Simulation summary

| crystal | symmetry | system | functional | remark | result | expt. |
|---|---|---|---|---|---|---|
| substrate-free Hf0.5Zr0.5O2 film with a thickness of 16 cation layers, cut parallel to the (101) plane of the polar Pca21 crystal | - | polar axis along c, alternating Hf and Zr planes, clean surfaces | r²SCAN+rVV10 | not checked against measurements; it may have no barrier to the lower form; only metastable | out-of-plane distance between metal-ion layers 1 and 2, numbered from the positively poled face 1.348 Å; out-of-plane distance between metal-ion layers 2 and 3, numbered from the positively poled face 2.060 Å; out-of-plane distance between metal-ion layers 3 and 4, numbered from the positively poled face 1.719 Å; out-of-plane distance between metal-ion layers 4 and 5, numbered from the positively poled face 1.850 Å; out-of-plane distance between metal-ion layers 5 and 6, numbered from the positively poled face 1.832 Å; out-of-plane distance between metal-ion layers 6 and 7, numbered from the positively poled face 1.834 Å | - |
| SiFN(CH3)2 adsorbed on Si-terminated PtSi(011) (axes b < a < c) | - | - | RPBE//rev-vdW-DF2 | the same calculation in rev-vdW-DF2 missed its lab check | formation energy referenced to gas-phase CH4, NH3, SiH4, HF and H2 0.66 eV | - |
| amorphous In-Ga-Zn oxide (In:Ga:Zn = 2:1:1) | - | O atom (bonded to 3 In; 2.97 Å from the defect) at an O vacancy (charge +2; the missing O was bonded to 2 In and 2 Zn; nearest metals Zn at 1.8 Å, Zn at 2.1 Å, In at 2.3 Å, In at 2.7 Å and Ga at 3.3 Å) | HSE06 on r²SCAN geometries | such values missed their lab check; a learned potential made the glass; includes a lasting rearrangement of the glass | ¹⁷O quadrupolar coupling constant C_Q 5.03 MHz | - |
| α-V3S | - | - | DFT (r2SCAN) | - | lattice parameter a 9.392 Å; lattice parameter c 4.529 Å | a = 9.47, c = 4.589 Å (α (high-temperature), tI32) |
| the gas-phase dissociation MoO2H → MoO2 + H | - | - | B2GP-PLYP-D3(BJ)//ωB97X-D3(BJ) | not checked against measurements | ΔE_diss(0 K) 3.01 eV | - |
| wet-etch step in which aqueous H2O2 breaks the Hf-O bond of the HfO2 cluster model Hf(OH)3-OHf(OH)3 while keeping its own O-O bond | - | 3 added explicit waters, c(etchant) = 1 mol/L, via initial addition of the new group to the metal | PBE0-D3(BJ)/SMD//B3LYP-D4 | this method missed its lab check; includes the metal's uptake of water; the metal may hold too few waters; forms with a further bridge, which can be much lower, were left out | third-intermediate free energy relative to infinitely separated reactants (non-water ligand added to the metal, bond still intact, T = 25 °C) -72.1 kJ mol⁻¹; G_rel of the 4th TS (2 hydrogen transfers, 25 °C, zero at separated reactants) -24.5 kJ mol⁻¹; Gibbs energy of the fourth intermediate relative to the separated reactants (with the bond whole and a new group other than water on the metal, 25 °C) -30.3 kJ/mol; G(TS5, Hf–O cleavage) − G(separated reactants) at 25 °C -25.9 kJ mol⁻¹; ΔG of the product complex vs. separated reactants (25 °C) -36.2 kJ mol⁻¹ | - |
| atomic I adlayer on Si-terminated Mo5Si3(110) | - | surface cell area 1.01 nm² | harmonic free energies on r²SCAN+rVV10//rev-vdW-DF2 | not checked against measurements; rough, and ignores reactions | equilibrium areal density of the adsorbate at 200 °C and an I2 pressure of 10 Pa 7.0 per nm²; equilibrium areal density of the adsorbate at 300 °C and an I2 pressure of 10 Pa 7.0 per nm²; equilibrium areal density of the adsorbate at 400 °C and an I2 pressure of 10 Pa 7.0 per nm² | - |
| hydroxylated m-HfO2(001) surface at a bridging OH coverage of 7.6 nm⁻² | - | band of the O-H stretch of OH bonded to three Hf (one mode per cell) at the reacting site after the step O-H* + HfCl4 → O-HfCl3* + HCl, cell area 1.1 nm² | DFT (PBEsol) | not checked against measurements; the product may have lower forms | infrared band strength per cell for out-of-plane polarisation 0.1 km/mol | - |
| Ru(0001) + 8.9 O nm⁻² (terrace) | - | etch step *RuO2 + *O → RuO3(g) (the Ru is an adatom, and takes O from the terrace), 1.01 nm² surface cell | r²SCAN+rVV10 | not checked against measurements | reaction energy with the separated products as the final state 4.19 eV; ΔE_rxn (to adsorbed products) 0.50 eV; ΔE_des of the gaseous product 3.69 eV; reaction energy to the adsorbed product in its lowest form found -0.08 eV; product desorption energy, starting from its lowest-energy adsorption mode found 4.27 eV | - |
| wurtzite GaN | P63mc | Na substitutional on Ga (Na_Ga), total magnetization (μB): 3 for q = +1, 2 for q = 0 | DFT (r2SCAN) | the spin is unsure; this method missed its lab check | (0/1+) level relative to the valence band maximum 0.10 eV; (0/1+) level's depth below the conduction band minimum 2.27 eV | - |
| c-In2O3 | - | Ce substitutional on In (Ce_In), Wyckoff position 24d, coordinated by 6 O at an average distance of 2.19 Å | r²SCAN with HSE06 band edges + a polaron self-interaction correction | not checked against measurements | zero-phonon line for hole capture in charge state 0 2.05 eV; reorganisation energy λ for hole capture by a centre of charge 0 0.63 eV; avg. phonon energy (h⁺ capture at q = 0) 67 meV; lower bound on the HR factor for hole capture at charge 0 9.5; classical barrier ΔEb for non-radiative hole capture in the 0 charge state 0.79 eV; full width at half maximum of the emission band at 300 K for hole capture at charge 0 0.52 eV | - |
| a-InZnO (In:Zn = 1:3) | - | O atom (bonded to 2 In and 2 Zn; 3.16 Å from the defect) at interstitial H (charge -1; as a hydroxyl; nearest metals Zn at 2.3 Å, Zn at 2.5 Å, Zn at 2.6 Å, In at 2.7 Å and Zn at 3.0 Å) | HSE06 on r²SCAN geometries | such values missed their lab check; a learned potential made the glass; it may ionize in a larger cell; metals trap two of the electrons, and in HSE06 such forms are almost never as stable as charge +1 | ¹⁷O quadrupolar coupling constant C_Q 1.40 MHz | - |